First-principles data

PBEsol+DMFT at 600 K with a fixed double counting, paramagnetic predicts that hexagonal ZrCoSn [P6̄2m] has a PM-state E_gap (DMFT) of 0.0 eV, an effective mass enhancement from dynamical mean-field theory of 1.34, a Sommerfeld coefficient γ per formula unit from DMFT of 2.8 mJ/(mol K²), a DMFT local moment μ_loc (instantaneous) of 1.455 μB and a long-time local moment from DMFT of 0.22 μB.